{"formula": "amorphous Ta2O5 with 4.7 OH per nm²", "case": "reaction O-H* + AlMe2(OiPr) → O-AlMe(OiPr)* + CH4 (first ligand exchange), 1.27 nm² cell", "xc": "r²SCAN+rVV10", "remark": "one patch of a glass that a learned potential made", "length of the newly formed Al-O bond in the product [Å]": 1.84}
{"formula": "W (110), bare", "case": "reaction [C5H4N]* + Mo(NtBu)2(NMe2)2 → NMe2* + [C5H4N]Mo(NtBu)2(NMe2)* (Mo(NtBu)2(NMe2)2 = bis(tert-butylimido)bis(dimethylamido)molybdenum) at a full inhibitor layer of pyridine (bound by pyridine → C5H4N* + ½ H2; 4.7 per nm²), 1.48 nm² supercell, gas pressure 10 Pa", "xc": "transition-state theory on rev-vdW-DF2//r²SCAN+rVV10", "remark": "not checked against measurements; from a constrained structure, not a true saddle; with estimated vibrations", "Arrhenius activation energy of the reaction from the adsorbed state at 250 °C [eV]": 5.49, "log10 of the first-order rate constant for reaction of the adsorbed species, in s⁻¹, at 250 °C": -43.6, "decadic logarithm of the reaction probability per incident molecule at 250 °C": -58.4}
{"formula": "Hf0.5Zr0.5O2 with the monoclinic P21/c structure, Dy acceptors on 12.5% of the cation sublattice, O-site vacancies (3.12%) providing charge compensation", "case": "fully relaxed, single Hf14Zr14Dy4O62 SQS", "xc": "r²SCAN+rVV10", "remark": "not checked against measurements", "ε∞ (mean)": 4.60}
{"formula": "gas-phase reaction Al(NH2)2(NMe2) → Al(NH2)2 + NMe2", "xc": "r²SCAN-D4//PBE0-D3(BJ)", "remark": "not checked against measurements", "bond strength as the dissociation enthalpy at T = 298 K [kJ/mol]": 354.8}
{"formula": "single Hf atom on free-standing graphene with a six-atom vacancy (one ring removed) whose 6 edge atoms are substituted by O", "xc": "HSE06+rVV10 on r²SCAN+rVV10 geometries", "remark": "the same calculation in r2SCAN+rVV10 missed its lab check; a lower state that displaces an atom of the sheet isn't counted", "depth of the deepest binding site below the free-atom energy (positive if bound) [eV]": 5.28, "energy of the most strongly bound site measured from the adatom state on the pristine sheet [eV]": -3.66}
{"formula": "I–Bi pair (neutral atoms, isolated)", "case": "pair energy minus the sum of the isolated-atom energies, lowest state found", "xc": "scalar-relativistic ωB97M-V", "remark": "not checked against measurements", "interatomic potential at 0.4 Å [eV]": 9323.2, "interatomic potential at 0.45 Å [eV]": 6571.3, "interatomic potential at 0.5 Å [eV]": 4794.6, "interatomic potential at 0.6 Å [eV]": 2701.3, "interatomic potential at 0.7 Å [eV]": 1583.3, "interatomic potential at 0.8 Å [eV]": 976.2}
{"formula": "diamond cubic silicon", "case": "Ge(Si)-V(Si) associate, charge 0, atom: Ge with 3 Si at 2.40 to 2.52 Å, part of the defect", "xc": "HSE06 ΔSCF on r²SCAN geometries", "remark": "such values missed their lab check; the ground state's spin is unsure; one k-point can split like atoms by about 0.3 eV", "Ge 2p XPS chemical shift vs. Ge on the Si site (q = 0) [eV]": -0.19}
{"formula": "bare TiN(100)", "case": "reaction [C4H7O]* + Ru(chd)(CO)3 → [C4H7O]Ru(chd)(CO)2* + CO (Ru(chd)(CO)3 = tricarbonyl(1,3-cyclohexadiene)ruthenium) at a full inhibitor layer of butanal (bound by butanal → C4H7O* + ½ H2; 5.6 per nm²), 1.78 nm² cell, gas at 10 Pa", "xc": "transition-state theory on rev-vdW-DF2//r²SCAN+rVV10", "remark": "not checked against measurements; from a constrained structure, not a true saddle; with estimated vibrations", "decadic logarithm of the reaction probability per incident molecule at 250 °C": -50.6}
{"formula": "gaseous BCl2(dmae)", "case": "name: dichloro(2-dimethylaminoethoxy)borane", "xc": "ωB97M-V without VV10//ωB97X-D3(BJ)", "remark": "not checked against measurements", "mean electronic polarisability at zero frequency [Å³]": 14.8}
{"formula": "Al at the Σ7 symmetric tilt GB with (321) boundary plane and [-111] rotation axis in fcc Rh", "case": "areal solute density 1/0.81 nm⁻²", "xc": "DFT (r2SCAN)", "remark": "this method missed its lab check", "segregation energy at the preferred site with respect to the substitutional position in bulk Rh (negative = exothermic) [eV]": -0.12}
{"formula": "decomposition of surface-bound MoOCl4 to surface-bound MoCl4 and O on Mo(110) with 7.1 coadsorbed CH3 per nm²", "case": "surface cell area 1.12 nm²", "xc": "harmonic transition-state theory on RPBE//rev-vdW-DF2", "remark": "the layer rearranges into a higher form than its reference, and a lower one may exist; the barrier may be too high, as the path starts above the reactants' lowest state; may be too fast, as any rise to the separated fragments isn't counted", "log10 of the forward rate coefficient in s⁻¹ at 200 °C": 3.6, "log10 of the forward rate coefficient in s⁻¹ at 300 °C": 5.2, "log10 of the forward rate coefficient in s⁻¹ at 400 °C": 6.3}
{"formula": "p-OSG (SiCOH) with 2 CH3 per 3 Si (cell composition Si27C18O45H54)", "case": "one He atom, transition-state structure in one cell's limiting constriction, whose centre lies 2.95 Å from the nearest atom of the undistorted network, shortest contact 2.96 Å from guest He to host H", "xc": "r²SCAN+rVV10", "remark": "the glass is a bond-switching model", "Bader charge on He [e]": 0.00, "largest atomic displacement u_max (glass atoms only) [Å]": 0.08, "host strain energy [eV]": 0.00}
{"formula": "4H-silicon carbide", "sg": "P6_3mc", "case": "Co(Si), 4H polytype, charge 0, spin 1/2, on the hexagonal site of Si, about Cs symmetry, nucleus: C with 3 Si at 1.87 to 1.89 Å and 1 Co at 1.93 Å, 1.93 Å from the atom with the most spin, mean of 2 alike", "xc": "PBEsol on HSE06 geometries", "remark": "may be spin-contaminated", "A_iso(¹³C) [MHz]": -4.32, "axial component b of the carbon-13 hyperfine tensor (A∥ = a + 2b) [MHz]": -2.54, "atomic spin population (Voronoi partitioning) [electrons]": 0.015}
{"formula": "amorphous WO3 with 4.1 OH per nm² (a model of tungsten's native oxide)", "case": "reaction MoCl5 → MoCl4* + Cl* at a full inhibitor layer of butylphosphonic acid (bound by BuPO3H2 + OH* → PC4H10O3* + H2O; 1.4 per nm²), less one molecule per cell,, 1.46 nm² cell", "xc": "rev-vdW-DF2//r²SCAN+rVV10", "remark": "not checked against measurements; one patch of a glass that a learned potential made", "ΔEr for forming the adsorbed products from the non-interacting reactants [eV]": -0.81}
{"formula": "InGaZnO4 (amorphous, bare surface)", "case": "surface Ga atom (bonded to 4 O, and to N of the adsorbate; 2.0 Å below the adsorbate-free surface's top heavy atom) beside intact adsorbed Hf(NMe2)4, adsorption density 0.86 nm⁻²", "xc": "r²SCAN ΔSCF on r²SCAN+rVV10 geometries", "remark": "its lab check passed, but had no case like this; one small patch, and a learned potential made the glass; partly dissociated, with a bond stretched by over 18%", "Ga 2p3/2 binding energy shift relative to the substrate peak [eV]": 0.04, "Ga 2p3/2 CLS in the initial-state approximation, relative to the substrate peak [eV]": -0.03, "relaxation contribution to the Ga 2p3/2 chemical shift with respect to the substrate peak [eV]": 0.07}
{"formula": "Ir (iridium)", "sg": "Fm-3m", "case": "freestanding 1.16 nm thick membrane with (100) surface orientation, made, thickness 6 ML, temperature 300 K, current direction [011]", "xc": "PBEsol on rescaled r²SCAN geometries", "remark": "not checked against measurements", "ballistic conductance per unit width at E − EF = -0.2 eV [G₀/nm]": 26.4, "ballistic conductance per unit width at E − EF = -0.1 eV [G₀/nm]": 26.2, "ballistic conductance per unit width at E − EF = +0.1 eV [G₀/nm]": 24.2, "ballistic conductance per unit width at E − EF = +0.2 eV [G₀/nm]": 23.9}
{"formula": "amorphous indium gallium zinc oxide with an atomic ratio of In:Ga:Zn = 5:1:3", "case": "O atom (neighbours Ga at 1.83 Å (which has 4 O), Zn at 1.95 Å (4 O), Zn at 2.03 Å (5 O), In at 2.19 Å (5 O); 3.55 Å from the defect) at interstitial H (charge -1; as H on metal; nearest metals Zn at 1.7 Å, In at 1.9 Å, In at 2.9 Å, Zn at 3.1 Å and In at 3.5 Å)", "xc": "r²SCAN ΔSCF", "remark": "not checked against measurements; a learned potential made the glass; usually not the lowest form at this charge; includes a lasting rearrangement of the glass; without the cell's charged background, about 0.2 eV higher per unit of positive charge", "O 1s chemical shift in binding energy, referenced to the average of all O sites in the defect-free film [eV]": 0.43}
{"formula": "amorphous SiO2 surface with 4.1 OH groups per nm²", "case": "band of the antisymmetric C-H stretch of CH2 bonded to C and N (mixed with the symmetric C-H stretch of CH3 bonded to C; 2 modes per cell) at the reacting site after the step O-H* + O-Hf(NEtMe)3* → (O)2Hf(NEtMe)2* + HNEtMe (earlier: Hf(NEtMe)4 binds at O-H and loses NEtMe as HNEtMe), cell area 1.5 nm²", "xc": "r²SCAN+rVV10", "remark": "not checked against measurements; one small patch, and a learned potential made the glass; the product may have lower forms", "IIR per cell (E ⊥ surface) [km/mol]": 5.8}
{"formula": "loss of one H atom from adsorbed CH3CH(CH3)CH3 to the surface, forming CH3C(CH3)CH3* and H*, on Al-terminated RuAl(100)", "xc": "RPBE//rev-vdW-DF2", "remark": "the reactant is unbound in this method, so this means little", "transition-state energy relative to the adsorbed reactant [eV]": 1.98}
{"formula": "conversion of H2O and Si(SiH3)3(OSiH3) to Si(OH)(SiH3)2(OSiH3) and SiH4 in an aqueous medium", "case": "in pure water, 1 M undissociated molecules, continuum solvation only", "xc": "r²SCAN-D4/SMD//B3LYP-D4", "remark": "checked against only a few measurements", "ΔrG(25 °C) [kJ/mol]": -91.5}
{"formula": "electron-impact cracking of C2HF3 gas to CF2⁺ + CHF + 2e⁻", "case": "parent molecule: trifluoroethylene", "xc": "CCSD(T)//ωB97X-D3(BJ)", "thermochemical threshold at 0 K [eV]": 15.93}
{"formula": "amorphous Al2O3 with 7.2 F atoms/nm²", "case": "surface Al atom (bonded to 2 F and 3 O; 1.6 Å below the adsorbate-free surface's top heavy atom; one of 2 alike) beside reacted BCl3 (split into BCl2 (on O) and Cl (on Al)), adsorption density 0.90 nm⁻²", "xc": "HSE06 ΔSCF on r²SCAN+rVV10 geometries", "remark": "its lab check passed, but had no case like this; one small patch, and a learned potential made the glass; the surface is metastable, as it has a lower form; its calibration, in a metal, may not carry over; other products may be lower", "BE(Al 2p3/2) relative to E_vac of the surface prior to adsorption (single-line experimental calibration) [eV]": 81.98}
{"formula": "gas-phase ion-pair formation e⁻ + ZrMeCl3 → ZrMeCl2⁺ + Cl⁻ + e⁻", "xc": "PBE0-D3(BJ)//ωB97X-D3(BJ)", "remark": "not checked against measurements", "thermochemical threshold at 0 K [eV]": 8.81}
{"formula": "reaction of Ge(OH)3-OH with H3PO4 in water that breaks the Ge-O bond", "case": "with 3 extra explicit water molecules and 1 M etchant, via an associative route", "xc": "LC-ωPBE-D3(BJ)/SMD//B3LYP-D4", "remark": "this method missed its lab check", "free energy of activation ΔG_act (25 °C, max. rise from reactants or any prior minimum) [kJ/mol]": 39.6, "decadic logarithm of the Eyring–Polanyi rate per bond in s⁻¹ at 25 °C with etchant at 1 mol dm⁻³": 5.8}
{"formula": "chlorine-passivated germanium (001) surface with 2×1 periodicity", "case": "reaction C (second layer) + Ge (top layer) → C (top layer) + Ge (second layer) (direct exchange between the top two layers; the two bonded atoms swap places directly, with no adatom or vacancy to help), 2.56 nm² surface cell", "xc": "HSE06-D3(BJ)//r²SCAN+rVV10", "remark": "not checked against measurements", "reaction energy (ΔE_rxn) [eV]": 0.59}
{"formula": "clean rutile TiO2(110) surface", "case": "reaction Ti* + MoF6(g) → [1 Mo in Ti's place, with 2 F adsorbed]* + TiF4(g) at a top Ti atom (originally bonded to 5 O), 1.15 nm² surface cell", "xc": "rev-vdW-DF2//r²SCAN+rVV10", "remark": "not checked against measurements; sensitive to the slab's thickness", "reaction energy of the conversion [eV]": -2.19}
{"formula": "gaseous InH3(CO)", "xc": "PBE0-D3(BJ)", "In-H bond length (central atom to ligand) [Å]": 1.728, "In-C bond length (central atom to ligand) [Å]": 2.569, "IAO atomic charge at the In centre [e]": 0.37, "net atomic charge of the central indium atom by Bader partitioning [e]": 1.10}
{"formula": "SiGe (F-43m) with 6.25% of the Si atoms replaced by N (1.5×10²¹ cm⁻³)", "case": "ordered-alloy model without spin-orbit coupling, periodic arrangement of neutral dopant atoms, undoped bulk r2SCAN cell dimensions", "xc": "HSE06 on r²SCAN geometries", "remark": "not checked against measurements; its carriers are neither clearly free nor bound", "calculated centre of gravity of the majority-spin impurity band in the band gap above the top of the valence band [eV]": 0.69, "calculated lower edge of the majority-spin in-gap impurity band relative to the VBM [eV]": 0.11, "calculated majority-spin in-gap impurity band maximum above the valence band edge [eV]": 0.89, "occupied fraction of the impurity-derived majority-spin gap states [%]": 74, "degree of localisation on N of the majority-spin impurity band in the gap [%]": 13, "weight on the first coordination shell of N of the majority-spin impurity band (IB) within the bandgap [%]": 38}
{"formula": "gaseous GeH2(NH3)", "case": "name: amminedihydridogermanium", "xc": "binary-encounter-Bethe (BEB) theory on Hartree-Fock orbitals with an ωB97M-V threshold", "remark": "not checked against measurements", "electron-impact TICS at 50 eV [Å²]": 8.28, "electron-impact TICS at 70 eV [Å²]": 8.21, "electron-impact TICS at 100 eV [Å²]": 7.58, "electron-impact TICS at 200 eV [Å²]": 5.61, "electron-impact TICS at 500 eV [Å²]": 3.14, "electron-impact TICS at 1000 eV [Å²]": 1.86}
{"formula": "SiClN(C(CH3)(NCH3))(CH3) adsorbed on a silicon-terminated CoSi2(111) slab", "xc": "rev-vdW-DF2", "length of the Si–Cl bond in the adsorbed state [Å]": 2.10}
{"formula": "amorphous indium gallium zinc oxide with an atomic ratio of In:Ga:Zn = 1:1:2", "case": "Zn atom (bonded to 4 O at 1.97 to 2.09 Å), quenched, defect-free, sample ID 2", "xc": "r²SCAN with semicore states", "remark": "such values missed their lab check; a learned potential made the glass", "⁶⁷Zn quadrupole coupling C_Q (eQV_zz/h) [MHz]": -22.1}
{"formula": "acid dissociation [In(C6H4O2)(H2O)4]⁺ ⇌ [In(C6H4O2)(OH)(H2O)3] + H⁺ in water", "case": "ligand, in any protonation state: catecholate", "xc": "r²SCAN-D4/SMD//B3LYP-D4 with 12 explicit outer waters", "remark": "the same calculation in ωB97M-V/SMD missed its lab check; the method's mean absolute error on like measurements is 2.6 log units", "pKa value at 25 °C": 3.2}